Crystal  Space group  System  Functional  Result
ThPtCd  Pnma  -  r2SCAN  ΔEf -0.92 eV per atom
AgY3SiSe7  P63  temperature: 300  Boltzmann equation in PET-MAD, on a structure that the potential relaxed and DFT didn't  orientationally averaged κph at T = 300 K from the BTE with MLIP force constants 1.10 W/(m·K); maximum directional lattice thermal conductivity κ_lat at T = 300 K (BTE with MLIP force constants) 1.53 W/(m·K); κL along the lowest-κ direction at 300 K (MLIP, BTE) 0.89 W/(m·K); anisotropy factor κ_lat(max)/κ_lat(min) at T = 300 K from the BTE with MLIP force constants 1.72; isotopically pure mean κL at 300 K (MLIP, BTE) 1.12 W/(m·K); average fractional linewidth Γ/ω at T = 300 K from the phonon BTE with an ML potential 2.5 %
PbIn2Zr2O4  P-3m1  wavelength: 633, thickness: 10  PBEsol  ΔR between polarizations at 633 nm 52 points
Li7Si2  Fm-3m  -  r2SCAN  atomic volume 15.4 Å³/atom